Computed values

LiHfS2 (space group P63/mmc)
functional: rev-vdW-DF2
ρ: 6.09 g/cm3
energy above the convex hull of competing phases: 9 meV atom⁻¹
electronic DOS g(E_F): 0.61 per eV per atom

Na3LiMg4Al2(PO4)6 (space group C2)
functional: r²SCAN
ρ: 3.39 g/cm3
energy above the convex hull of competing phases: 49 meV atom⁻¹
cohesive energy: 5.40 eV per atom

Li5MgZnAs3 (space group P63mc)
functional: r²SCAN
ρ: 3.32 g/cm3
energy above the convex hull of competing phases: 19 meV atom⁻¹
cohesive energy: 2.73 eV per atom

InSiAsS (space group R3m)
functional: r²SCAN+rVV10
ρ: 4.22 g/cm3
energy above the convex hull of competing phases: 117 meV atom⁻¹
cohesive energy: 3.75 eV per atom

RbCl (space group P63/mmc)
functional: r²SCAN
ρ: 2.79 g/cm3
energy above the convex hull of competing phases: 24 meV atom⁻¹
cohesive energy: 3.22 eV per atom
observed: RbCl (Fm-3m): cohesive energy = 3.3 eV per atom; RbCl (NaCl type, Fm-3m): density = 2.76 g/cm³

YTc2Ge2 (space group I4/mmm)
functional: r²SCAN
ρ: 7.87 g/cm3
energy above the convex hull of competing phases: 91 meV atom⁻¹
cohesive energy: 5.34 eV per atom
electronic DOS g(E_F): 0.57 per eV per atom

CuMg3O4 (space group I4/mmm)
functional: r²SCAN+U
ρ: 4.46 g/cm3
energy above the convex hull of competing phases: 39 meV atom⁻¹

Ti3W (space group P21/m)
functional: r²SCAN
ρ: 8.09 g/cm3
energy above the convex hull of competing phases: 69 meV atom⁻¹
cohesive energy: 5.46 eV per atom
electronic DOS g(E_F): 1.42 per eV per atom

Sc4GaS3 (space group Pm-3m)
functional: r²SCAN
ρ: 3.87 g/cm3
energy above the convex hull of competing phases: 33 meV atom⁻¹
electronic DOS g(E_F): 0.31 per eV per atom

delafossite CuCoO2
functional: r²SCAN
ρ: 6.56 g/cm3
energy above the convex hull of competing phases: -57 meV atom⁻¹
cohesive energy: 4.69 eV per atom

CsSbO(OH)4 (space group P-1)
functional: r²SCAN
ρ: 4.08 g/cm3
energy above the convex hull of competing phases: -31 meV atom⁻¹
cohesive energy: 3.82 eV per atom

NiGeO2 (space group P1)
functional: r²SCAN+U
ρ: 5.40 g/cm3